{"formula": "TaPd2 on Si(110)", "xc": "r2SCAN with HSE06 band edges", "remark": "this method failed its lab check", "n-type SBH [eV]": 0.55, "p-type SBH [eV]": 0.57}